PBEsol predicts that CoAg3Cu2Sn6 (P-3m1) (+3% uniaxial strain along [11-20], other dimensions held) has an average nearest-neighbor distance of 2.652 Å, a shortest Cu–neighbor distance in the first coordination shell of 2.436 Å and a maximum first-shell Cu–neighbour separation r_max of 2.785 Å.
PBEsol gives Na6CS (P-6m2) (on the lattice of Na6CSe) an average nearest-neighbor distance of 2.687 Å and a mean distance between the sulfur site and the 11 closest atoms of 3.141 Å.
PBEsol predicts that Li6CdZn (R-3m) (under biaxial strain of -3.6% in the (0001) plane, other dimensions fixed) has an average nearest-neighbor distance of 2.677 Å, a shortest Li–neighbor distance in the first coordination shell of 2.662 Å and a maximum first-shell Li–neighbour separation r_max of 3.164 Å.
r²SCAN gives Sn4Ge7Si (P3m1) (strained +1.5% in shear between [0001] and [11-20]) an average nearest-neighbor distance of 2.524 Å, a shortest Sn–neighbor distance in the first coordination shell of 2.585 Å and a maximum first-shell Sn–neighbour separation r_max of 2.837 Å.